First-principles data

Calculations on ZrVMn4 in R3m with r²SCAN yield a site-resolved magnetic moment (Zr) of -0.29 Bohr magnetons and a site-resolved magnetic moment (V) of -2.23 Bohr magnetons. Calculations on hexagonal intermetallic Sc2MnZn3 in P63/mmc, hexagonal with r²SCAN yield a site-resolved magnetic moment (Sc) of -0.27 Bohr magnetons and a site-resolved magnetic moment (Mn) of 3.69 Bohr magnetons.